Compound	Space group	System	Theory	Remark	ΔHf [eV atom⁻¹]
Ga4N2PAs	I-42m	-	DFT-r2SCAN	-	-0.3
Hf4N	Pm-3m	-	SCAN	-	-0.8
AgZrZnSn	Pmmm	-	DFT-HSE06	doubtful: it includes the strain energy of another functional's geometry	-0.3
Ba3SSe2	Immm	-	DFT-r2SCAN	-	-2.4
RhPt₅	No. 12	-	DFT-PBEsol	-	0.0
CoPtSi₂	No. 31	-	DFT-HSE06	doubtful: it includes the strain energy of another functional's geometry	-0.6
AlGeP	No. 156	-	r²SCAN+SOC	-	-0.4
ordered Hf₀.₇₅Zr₀.₂₅C	No. 123	-	DFT-HSE06	-	-1.0
Sn3Sb2Se6	P-31m	-	r²SCAN+rVV10	-	-0.3
Fr4Au4SeS3	Imm2	-	DFT-r2SCAN	-	-0.9
Cu2HgPbTe4	I-42m	-	DFT (LDA)	-	-0.1
SrPbCl4	R-3m	1 + 1 superlattice	DFT (LDA)	doubtful: it includes the strain energy of another functional's geometry	-2.0
Pd4Te3Se5	P3m1	-	DFT-HSE06	-	-0.3
FrFeF6	R-3	-	DFT-r2SCAN	-	-2.4
BaSr2W2O9	R3m	-	DFT-r2SCAN	-	-2.9
HfNi₂P₂	No. 139	-	DFT-r2SCAN	-	-0.8